Simulation summary

At the r2SCAN+rVV10 level, a sheet of HfZrTiSe6 shows an ionization energy of 5.74 eV.
At the GGA-PBEsol level, a two-dimensional crystal of MoSeTe (+3% uniaxial strain along the shortest lattice vector) (remark: doubtful) shows an ionization energy of 4.88 eV.
At the HSE06@PBE level, a two-dimensional crystal of Sb2S3 (+2.25% equibiaxial in-plane strain) shows an ionization energy of 5.78 eV.
At the HSE level, a two-dimensional crystal of TlGaSeTe (remark: doubtful) shows an ionization energy of 4.84 eV.
At the PW91 level, a two-dimensional crystal of CrCl3 (at the lattice parameters of CrBr3) shows an ionization energy of 6.96 eV.
According to GGA-PBEsol, a two-dimensional crystal of ordered Zn0.75Cd0.25Br2 (at the lattice parameters of Zn3CoBr8) has an ionization energy of 6.82 eV.
According to WC, a sheet of Zr4SSe7 (-1.5% biaxial strain in its plane) has an ionization energy of 5.57 eV.
At the GGA-PBEsol level, a two-dimensional crystal of ordered WS1.5Se0.5 (remark: doubtful) shows an ionization energy of 5.37 eV.
At the GGA-PBE level, a sheet of GeS shows an ionization energy of 5.12 eV.
At the r²SCAN level, a two-dimensional crystal of Tl2O (-1.5% equibiaxial in-plane strain) shows an ionization energy of 5.02 eV.
At the DFT-LDA level, a sheet of GaSbSeTe2 shows an ionization energy of 5.26 eV.
According to PBE+D3(BJ), a sheet of SnGeSeTe (+1.6% uniaxial strain in its plane, at right angles to a shortest lattice vector) (remark: doubtful) has an ionization energy of 4.30 eV.
At the DFT-LDA level, a two-dimensional crystal of ordered Hf0.5Zr0.5S2 (εxx = +2.4%, other strain components zero, x ∥ shortest lattice vector) shows an ionization energy of 6.54 eV.
According to PW91, a two-dimensional crystal of SnZnSSe (in-plane uniaxial ε = -2%, ⊥ shortest lattice translation) (remark: doubtful) has an ionization energy of 4.91 eV.
At the LAK level, a two-dimensional crystal of ordered MoS0.5Se1.5 (+1.5% uniaxial strain along the shortest lattice vector) (remark: doubtful) shows an ionization energy of 5.46 eV.
According to WC, a two-dimensional crystal of HfPtS2Se2 (remark: doubtful) has an ionization energy of 5.46 eV.